{"formula": "Fe₃Ir(110) surface", "sg": "Fm-3m", "xc": "RPBE", "adsorption energy of H by RPBE [eV]": -0.52, "adsorption energy of N by RPBE [eV]": -0.48, "adsorption energy of H less that of N by RPBE [eV]": -0.04}
{"formula": "Al₂As₄HgSi", "sg": "I-42m", "xc": "r²SCAN+rVV10", "bulk modulus [GPa]": 76}
{"formula": "Ge₂SeTe", "sg": "R3m", "xc": "HSEsol", "net magnetic moment [μB/atom]": 0.00}
{"formula": "NiFe2O4", "sg": "Imma", "case": "(120) surface", "xc": "r2SCAN", "surface energy [J/m2]": 1.24}